When Ta_3 on Si(111) terminated with 1 ML CH3, counted as one CH3 per top Si atom (lowest form found, unreacted with the surface) is calculated with PBEsol (remark: the same calculation in r2SCAN+rVV10 missed its lab check; may include a change of the surface itself; rests on an intact structure that is metastable against reacting with the surface), the binding energy per atom relative to isolated adatoms (positive = bound) is 4.36 eV, the single-atom removal energy, referenced to an isolated adatom on the surface is 6.92 eV, the energy per atom relative to the bulk metal is 4.26 eV and the per-atom atomisation energy of the adsorbed cluster into gas-phase atoms, leaving the clean slab is 4.67 eV.